## HfRh6Ge4 (P-6m2)
r²SCAN results
product of resistivity and electron mean free path along the least favourable axis: 25.8 ×10⁻¹⁶ Ω m²

## Mg2Zn16Ga (R3m)
r²SCAN results
product of resistivity and electron mean free path along the least favourable axis: 14.4 ×10⁻¹⁶ Ω m²

## ScTaAl2 (P4/mmm)
r²SCAN results
product of resistivity and electron mean free path along the least favourable axis: 42.5 ×10⁻¹⁶ Ω m²

## Sr-In compound Sr5In6 (P-6m2)
r²SCAN results
product of resistivity and electron mean free path along the least favourable axis: 35.9 ×10⁻¹⁶ Ω m²

## Mn-Ir-Ga compound MnIr2Ga4 (R-3m)
r²SCAN results
product of resistivity and electron mean free path along the least favourable axis: 38.0 ×10⁻¹⁶ Ω m²
spin polarization P of the electric current: -10 %

## Y-Ir-In compound Y3Ir8In (R3m)
r²SCAN results
product of resistivity and electron mean free path along the least favourable axis: 15.7 ×10⁻¹⁶ Ω m²

## Mg2In3Bi (P-1)
r²SCAN results
product of resistivity and electron mean free path along the least favourable axis: 27.9 ×10⁻¹⁶ Ω m²

## Y3TaRu4 (P4/mmm)
r²SCAN results
product of resistivity and electron mean free path along the least favourable axis: 20.5 ×10⁻¹⁶ Ω m²